Mo(321) with adsorbed MoO<sub>2</sub>
functional: r2SCAN+rVV10//rev-vdW-DF2
remark: the same calculation in rev-vdW-DF2 missed its lab check on binding energies
adsorption free energy in the harmonic approximation at 200 °C and 10 Pa: -6.56 eV
adsorption free energy in the harmonic approximation at 300 °C and 10 Pa: -6.27 eV
adsorption free energy in the harmonic approximation at 400 °C and 10 Pa: -5.97 eV